We ran MACE-MPA-0 (machine-learned potential) on Y3O2 (R-3m, #166) and found that its E_form is -2.34 eV atom⁻¹.